First-principles data

We ran DFT-r2SCAN on Co solute at the (10$\bar{1}$3)[1$\bar{2}$10] symmetrical tilt grain boundary in hcp Ru (area per solute atom of 0.67 nm²) (remark: this method missed its lab check) and found that its energy change on moving the solute from a substitutional site in bulk Ru to the most stable segregation site is -0.36 eV.